r2SCAN+rVV10 gives monoclinic GeNbSbO5 [P21/c, monoclinic] a density of 5.43 g/cm³, an energy above competing phases of 76 meV/atom and a cohesive energy of 5.56 eV/atom.
r2SCAN meta-GGA predicts that tetragonal MnRuAs [P4/nmm, tetragonal] has a density of 8.05 g/cm³, a cohesive energy of 4.48 eV/atom and a states at Fermi level of 0.443 per eV per atom.
r2SCAN+rVV10 gives orthorhombic ZrNb2O7 [Ima2, orthorhombic] a density of 5.25 g/cm³, an energy above competing phases of 47 meV/atom and a cohesive energy of 7.09 eV/atom.
DFT (PBEsol) predicts that CaY5Ni2N6 [P4mm] has a density of 5.75 g/cm³, an energy above competing phases of 59 meV/atom and a states at Fermi level of 0.42 per eV per atom.
r2SCAN meta-GGA predicts that tetragonal Ni3Pd4Cu [P4mm, tetragonal] has a density of 10.66 g/cm³, an energy above competing phases of 25 meV/atom, a cohesive energy of 4.30 eV/atom and a states at Fermi level of 0.67 per eV per atom.
r2SCAN+U gives triclinic In3WO6 [P-1, triclinic] a density of 8.20 g/cm³ and an energy above competing phases of 107 meV/atom.
r2SCAN+rVV10 predicts that Ga2Sn2O3 [P1] has a density of 6.61 g/cm³, an energy above competing phases of 58 meV/atom, a cohesive energy of 4.55 eV/atom and a states at Fermi level of 0.13 per eV per atom.
r2SCAN meta-GGA predicts that monoclinic PdAl2O4 [P2/m, monoclinic] has a density of 5.20 g/cm³, an energy above competing phases of 43 meV/atom, a cohesive energy of 5.72 eV/atom and a states at Fermi level of 0.06 per eV per atom.